Calculated properties

When an O atom (neighbours Ga at 1.83 Å (which has 4 O), Ga at 1.95 Å (5 O), Zn at 2.14 Å (4 O), Zn at 2.37 Å (5 O); 2.97 Å from the defect) at an O vacancy (charge +2; the missing O was bonded to 2 Ga and 1 Zn; nearest metals Zn at 2.8 Å, Ga at 2.9 Å, Ga at 3.0 Å, Zn at 3.0 Å and Ga at 3.3 Å) in amorphous GaZnO_x (Ga/Zn = 1/2) is calculated with r2SCAN (remark: such values missed their lab check; a learned potential made the glass; includes a lasting rearrangement of the glass; the sign means little, as η is near 1), the ¹⁷O NMR quadrupolar coupling parameter C_Q is -3.19 MHz and the asymmetry parameter of the nuclear quadrupole interaction is 0.95.

We ran HSE06 on r²SCAN geometries on an O atom (bonded to 3 In; 3.52 Å from the defect) at an O vacancy holding two H (charge +2; as one H on metal and a hydroxyl; the missing O was bonded to 3 In; nearest metals In at 2.0 Å, In at 2.1 Å, In at 2.3 Å, Zn at 3.4 Å and In at 3.6 Å) in amorphous InZnO_x (In/Zn = 5/1) (remark: such values missed their lab check; a learned potential made the glass) and found that its ¹⁷O NMR quadrupolar coupling parameter C_Q is 3.96 MHz.

We ran r2SCAN on an O atom (bonded to 2 Ga and 1 Zn; 3.91 Å from the defect) at an O vacancy (charge +2; the missing O was bonded to 2 Ga and 2 Zn; nearest metals Ga at 1.9 Å, Zn at 2.2 Å, Zn at 2.3 Å, Ga at 3.3 Å and Zn at 3.6 Å) in amorphous GaZnO_x (Ga/Zn = 1/1) (remark: such values missed their lab check; a learned potential made the glass; includes a lasting rearrangement of the glass) and found that its ¹⁷O NMR quadrupolar coupling parameter C_Q is 5.44 MHz and its asymmetry parameter of the nuclear quadrupole interaction is 0.47.

When an O atom (bonded to 2 In and 2 Zn; 3.51 Å from the defect) at an O vacancy (charge 0; the missing O was bonded to 3 In and 1 Zn; nearest metals In at 1.7 Å, Zn at 1.8 Å, In at 2.1 Å, In at 2.6 Å and Zn at 3.5 Å) in non-crystalline In–Ga–Zn oxide with [In]:[Ga]:[Zn] = 2:1:2 is calculated with LAK on r²SCAN geometries (remark: such values missed their lab check; a learned potential made the glass), the ¹⁷O NMR quadrupolar coupling parameter C_Q is 1.40 MHz.

When an O atom (bonded to 2 Ga and 1 Zn; 3.52 Å from the defect) at an O vacancy with one H 4.8 Å away (charge -1; as H on metal; the missing O was bonded to 1 In and 2 Zn; the metals nearest to the vacant site are In at 1.4 Å, Zn at 2.0 Å, Zn at 2.5 Å, Zn at 3.1 Å and Zn at 3.3 Å) in non-crystalline In–Ga–Zn oxide with [In]:[Ga]:[Zn] = 1:1:2 is calculated with HSE06 on r²SCAN geometries (remark: such values missed their lab check; a learned potential made the glass; metals trap two of the electrons, and in HSE06 such forms are almost never as stable as charge +1), the ¹⁷O NMR quadrupolar coupling parameter C_Q is 5.67 MHz.

When an O atom (bonded to 2 In, 1 Ga and 1 Zn; 3.29 Å from the defect) at an O vacancy holding one H (charge -1; as H on metal; the missing O was bonded to 3 In and 1 Ga; nearest metals Ga at 2.0 Å, In at 2.3 Å, In at 2.3 Å, In at 2.4 Å and Ga at 2.8 Å) in amorphous In-Ga-Zn oxide (In:Ga:Zn = 2:3:1) is calculated with LAK on r²SCAN geometries (remark: such values missed their lab check; a learned potential made the glass; it may ionize in a larger cell; metals trap two of the electrons, and in HSE06 such forms are almost never as stable as charge +1; includes a lasting rearrangement of the glass), the ¹⁷O NMR quadrupolar coupling parameter C_Q is -4.04 MHz.

We ran HSE06 on r²SCAN geometries on an O atom (bonded to 4 In; 3.39 Å from the defect) at an O vacancy holding two H (charge +2; as one H on metal and a hydroxyl; the missing O was bonded to 3 In and 1 Ga; nearest metals In at 2.1 Å, Ga at 2.2 Å, In at 2.2 Å, In at 2.5 Å and In at 3.4 Å) in amorphous InGaO_x (In/Ga = 3/1) (remark: such values missed their lab check; a learned potential made the glass) and found that its ¹⁷O NMR quadrupolar coupling parameter C_Q is -2.35 MHz.

We ran r2SCAN on an O atom (bonded to 2 In and 2 Zn at 1.92 to 2.33 Å) in amorphous InZnO_x (In/Zn = 1/2) (non-defective cell, melt-quench realization 5) (remark: such values missed their lab check; a learned potential made the glass) and found that its ¹⁷O NMR quadrupolar coupling parameter C_Q is -2.70 MHz and its asymmetry parameter of the nuclear quadrupole interaction is 0.75.

We ran LAK on r²SCAN geometries on an O atom (bonded to 3 Ga; 2.60 Å from the defect) at interstitial H (charge -1; as a hydroxyl; nearest metals Ga at 2.3 Å, In at 2.6 Å, In at 2.7 Å, Ga at 2.7 Å and Ga at 2.7 Å) in amorphous InGaO_x (In/Ga = 1/1) (remark: such values missed their lab check; a learned potential made the glass; metals trap two of the electrons, and in HSE06 such forms are almost never as stable as charge +1; includes a lasting rearrangement of the glass) and found that its ¹⁷O NMR quadrupolar coupling parameter C_Q is 3.64 MHz.

We ran HSE06 on r²SCAN geometries on an O atom (bonded to 3 In and 1 Ga; 3.01 Å from the defect) at an O vacancy (charge +2; the missing O was bonded to 3 In and 1 Zn; nearest metals In at 2.2 Å, In at 2.4 Å, Zn at 2.7 Å, In at 2.7 Å and Zn at 2.9 Å) in non-crystalline In–Ga–Zn oxide with [In]:[Ga]:[Zn] = 3:1:1 (remark: such values missed their lab check; a learned potential made the glass) and found that its ¹⁷O NMR quadrupolar coupling parameter C_Q is 1.30 MHz.

When an O atom (bonded to 1 In, 1 Ga and 1 Zn at 1.83 to 2.06 Å) in non-crystalline In–Ga–Zn oxide with [In]:[Ga]:[Zn] = 1:3:2 (non-defective cell, melt-quench realization 6) is calculated with r2SCAN (remark: such values missed their lab check; a learned potential made the glass), the ¹⁷O NMR quadrupolar coupling parameter C_Q is 5.99 MHz and the asymmetry parameter of the nuclear quadrupole interaction is 0.51.

When an O atom (bonded to 3 Ga at 1.90 to 1.98 Å) in amorphous GaZnO_x (Ga/Zn = 5/1) (non-defective cell, melt-quench realization 6) is calculated with HSE06 on r²SCAN geometries (remark: such values missed their lab check; a learned potential made the glass), the ¹⁷O NMR quadrupolar coupling parameter C_Q is 3.51 MHz.

When an O atom (bonded to 2 In and 2 Ga; to 3 In and 1 Ga without the defect; 2.03 Å from the defect) at an O vacancy (charge +2; the missing O was bonded to 2 In and 1 Ga; nearest metals Ga at 2.0 Å, In at 2.2 Å, In at 2.6 Å, In at 3.0 Å and Ga at 3.4 Å) in amorphous In-Ga oxide (In:Ga = 2:1) is calculated with LAK on r²SCAN geometries (remark: such values missed their lab check; a learned potential made the glass), the ¹⁷O NMR quadrupolar coupling parameter C_Q is 2.60 MHz.

When an O atom (bonded to 1 In and 2 Ga; 2.42 Å from the defect) at interstitial H (charge -1; as H on metal; nearest metals Ga at 1.6 Å, Zn at 1.8 Å, Ga at 2.8 Å, Ga at 2.9 Å and Ga at 3.0 Å) in amorphous In-Ga-Zn oxide (In:Ga:Zn = 1:4:1) is calculated with LAK on r²SCAN geometries (remark: such values missed their lab check; a learned potential made the glass; usually not the lowest form at this charge), the ¹⁷O NMR quadrupolar coupling parameter C_Q is 4.07 MHz.

When an O atom (bonded to 1 In, 1 Ga and 1 Zn at 1.84 to 2.16 Å) in a-InGaZnO4 model prepared by cooling at 3 K/ps (non-defective cell, melt-quench realization 6) is calculated with HSE06 on r²SCAN geometries (remark: such values missed their lab check; a learned potential made the glass), the ¹⁷O NMR quadrupolar coupling parameter C_Q is 5.60 MHz.

When an O atom (bonded to 2 In and 1 Ga; 3.82 Å from the defect) at interstitial H (charge +1; as a hydroxyl; nearest metals Ga at 2.3 Å, In at 2.6 Å, In at 2.8 Å, Ga at 3.1 Å and In at 3.2 Å) in non-crystalline In–Ga–Zn oxide with [In]:[Ga]:[Zn] = 2:1:1 is calculated with HSE06 on r²SCAN geometries (remark: such values missed their lab check; a learned potential made the glass; includes a lasting rearrangement of the glass), the ¹⁷O NMR quadrupolar coupling parameter C_Q is 5.36 MHz.